Calculated properties

When a freestanding 1.16-nm-thick (101)-oriented thin film of Al$_3$Hf in I4/mmm (D022 structure, 13 atomic layers, both faces Al-terminated and cut 0.90 Å above the next Al layer, 300 K, current along [010], by projection on atomic spheres) is calculated with r2SCAN meta-GGA (remark: partly reconstructed from the ideal cut), the fraction of the ballistic conductance carried by layer 1 from the top (Al) is 6.0 %, the fraction of the ballistic conductance carried by layer 2 from the top (Al) is 2.2 %, the fraction of the ballistic conductance carried by layer 3 from the top (Hf) is 23.1 %, the fraction of the ballistic conductance carried by layer 4 from the top (Al) is 2.8 %, the fraction of the ballistic conductance carried by layer 5 from the top (Al) is 2.7 % and the fraction of the ballistic conductance carried by layer 6 from the top (Al) is 2.3 %.

When a free-standing 0.68 nm thick (11-20) film of Ru in P63/mmc (5 atomic layers, with 5 F atoms/nm² adsorbed in an ordered layer on the top face, 300 K, current along [0001], by projection on atomic spheres) is calculated with r2SCAN meta-GGA (remark: magnetic here, unlike the bulk, perhaps spuriously; functionals differ widely on its moments), the ballistic conductance fraction on the F adatoms is 0.9 %, the relative contribution of atomic layer 1 from the top to the ballistic conductance is 19.1 %, the relative contribution of atomic layer 2 from the top to the ballistic conductance is 16.6 %, the relative contribution of atomic layer 3 from the top to the ballistic conductance is 19.1 %, the relative contribution of atomic layer 4 from the top to the ballistic conductance is 19.1 % and the relative contribution of atomic layer 5 from the top to the ballistic conductance is 25.1 %.

We ran r2SCAN meta-GGA on a freestanding 4.71-nm-thick (010)-oriented thin film of ZrSi$_2$ in Cmcm (31 atomic layers, both faces Si-terminated and cut 2.14 Å above the next Zr layer, 300 K, current along [001], by projection on atomic spheres) and found that its fraction of the ballistic conductance carried by layer 1 from the top (Si) is 8.6 %, its fraction of the ballistic conductance carried by layer 2 from the top (Zr) is 7.6 %, its fraction of the ballistic conductance carried by layer 3 from the top (Si) is 1.2 %, its fraction of the ballistic conductance carried by layer 4 from the top (Si) is 0.9 %, its fraction of the ballistic conductance carried by layer 5 from the top (Zr) is 4.2 % and its fraction of the ballistic conductance carried by layer 6 from the top (Si) is 1.5 %.